formula	space group	measured	functional	remark	result
hexagonal molybdenum ditelluride (0001) grown on hexagonal cadmium sulfide (10-10)	-	-	r2SCAN+rVV10	-	work of separation (WoS) 0.282 J m-2; shortest distance across the interface 3.35 Å; interface dipole -0.496 eV
In0.3125Ga0.6875Sb/In0.6875Ga0.3125Sb heterojunction, strained to In0.25Al0.75Sb (001)	-	-	HSE06+SOC	-	conduction band offset E_c(In0.6875Ga0.3125Sb) − E_c(In0.3125Ga0.6875Sb) -0.0129 eV; valence band offset E_v(In0.3125Ga0.6875Sb) − E_v(In0.6875Ga0.3125Sb) -0.0910 eV; calculated energy gap of In0.3125Ga0.6875Sb 0.255 eV
monolayer molybdenum sulfide selenide stacked on monolayer zirconium disulfide	-	-	r2SCAN+rVV10	-	interface binding energy 15.5 meV/Å^2; interlayer distance d 3.35 Å; interface dipole -0.0250 eV
tetragonal Ta2Ni(110) grown on cubic gallium antimonide (110)	-	-	r2SCAN+rVV10	this method failed a lab check: work of separation	work of separation (WoS) 2.91 J m-2
orthorhombic SrSn(001) grown on tetragonal rubidium azide (100)	-	-	r2SCAN+rVV10	this method failed a lab check: work of separation	work of separation (WoS) 0.624 J m-2
Im-3m Cr(100) on P4/mmm NbRu(101)	-	-	r2SCAN+rVV10	-	work of separation (WoS) 3.58 J m-2; shortest distance across the interface 2.48 Å; contact potential difference Φ(Cr) − Φ(NbRu) -0.601 eV
cubic cobalt monosilicide (100) grown on orthorhombic lead zirconate (001)	-	-	r2SCAN+rVV10	this method failed a lab check: work of separation	work of separation (WoS) 2.14 J m-2
Fm-3m TiN(100) on Fm-3m LaP(100)	-	-	r2SCAN+rVV10	-	shortest distance across the interface 2.83 Å; interface dipole -0.633 eV
P63/mmc LiNbO2(0001) on P-3m1 SnSe2(0001)	-	-	r2SCAN+rVV10 with HSE06 band edges	-	valence band offset E_v(LiNbO2) − E_v(SnSe2) 0.782 eV; conduction band offset E_c(LiNbO2) − E_c(SnSe2) 1.87 eV
cubic ScPt3(100)/fluorite calcium fluoride (110), lattice match 4	-	-	r2SCAN+rVV10 with HSE06 band edges	this method failed a lab check: a barrier's change between two metals on one substrate	n-type Schottky barrier 2.81 eV; p-type Schottky barrier 6.69 eV
GaSb/In0.8125Ga0.1875As0.0625Sb0.9375 on In0.3125Ga0.6875Sb(001)	-	-	HSE06+SOC	-	conduction band offset E_c(In0.8125Ga0.1875As0.0625Sb0.9375) − E_c(GaSb) -0.165 eV; valence band offset E_v(GaSb) − E_v(In0.8125Ga0.1875As0.0625Sb0.9375) -0.0268 eV; calculated energy gap of GaSb 0.296 eV; calculated energy gap of In0.8125Ga0.1875As0.0625Sb0.9375 0.105 eV
β-Ga2O3/β-Al0.25Ga1.75O3 heterojunction, strained to β-Al0.75Ga1.25O3 (−201)	-	-	a dielectric-dependent hybrid+SOC	this method failed a lab check: barrier for holes	valence band offset E_v(β-Ga2O3) − E_v(β-Al0.25Ga1.75O3) 0.0335 eV
tetragonal CuMnAs(001)/orthorhombic TiP2S6(100)	-	-	r2SCAN+rVV10 with HSE06 band edges	this method failed a lab check: a barrier's change between two metals on one substrate	n-type Schottky barrier 0.657 eV; p-type Schottky barrier 1.67 eV
fluorite thorium dioxide (110) covered by rhombohedral KYS2(10-14), lattice match 2	-	-	r2SCAN+rVV10 with HSE06 band edges	-	valence band offset E_v(KYS2) − E_v(ThO2) 1.64 eV; conduction band offset E_c(KYS2) − E_c(ThO2) -1.13 eV
cubic LaPb3(100) grown on cubic praseodymium hexaboride (111), lattice match 2	-	-	r2SCAN+rVV10	-	work of separation (WoS) 1.39 J m-2; shortest distance across the interface 2.60 Å; contact potential difference Φ(LaPb3) − Φ(PrB6) -0.756 eV
trigonal CaMg2As2(10-11) grown on cubic gallium arsenide (110)	-	-	r2SCAN+rVV10	-	work of separation (WoS) 0.443 J m-2; shortest distance across the interface 2.61 Å; interface dipole -1.14 eV
Fm-3m Au(110) on P-3m1 Ge2As2Te5(0001)	-	-	r2SCAN+rVV10 with HSE06 band edges	this method failed a lab check: a barrier's change between two metals on one substrate	n-type Schottky barrier 0.0131 eV; p-type Schottky barrier 0.439 eV
hexagonal cobalt(0001)/cubic silicon(111)	-	Co on Si: Schottky barrier for electrons = 0.81 eV (300 K, n-type, highest reported value)	r2SCAN+rVV10 with HSE06 band edges	this method failed a lab check: a barrier's change between two metals on one substrate	n-type Schottky barrier 0.450 eV; p-type Schottky barrier 0.666 eV
Bi2GeO5	Cmc21	Bi2GeO5 (orthorhombic, Cmc21): optical gap = 3.35 eV (powder, nanostructure, from absorption edge near 370 nm, nanosheet microflowers, UV-vis diffuse reflectance)	r²SCAN	-	calculated E_gap 3.0 eV
Pd(111) on Mg2SiO4(100) (olivine structure)	-	-	r2SCAN+rVV10 with HSE06 band edges	-	n-type Schottky barrier 3.96 eV
cubic ZrIr3(100) grown on tantalum nitride (10-10) [P-6m2]	-	-	r2SCAN+rVV10	-	work of separation (WoS) 3.23 J m-2; shortest distance across the interface 2.05 Å; contact potential difference Φ(ZrIr3) − Φ(TaN) -0.730 eV
monolayer indium oxybromide stacked on monolayer In2Se3-down	-	-	r2SCAN+rVV10 with HSE06 band edges	this method failed a lab check: barrier for holes	valence band offset E_v(In2Se3-down) − E_v(InOBr) 2.45 eV
cubic titanium nitride (100)/rhombohedral lanthanum aluminate (11-20)	-	-	r2SCAN+rVV10 with HSE06 band edges	this method failed a lab check: a barrier's change between two metals on one substrate	n-type Schottky barrier 0.916 eV; p-type Schottky barrier 4.33 eV
orthorhombic CaAg(010) grown on β-Zr2N2S(0001)	-	-	r2SCAN+rVV10	this method failed a lab check: work of separation	work of separation (WoS) 1.05 J m-2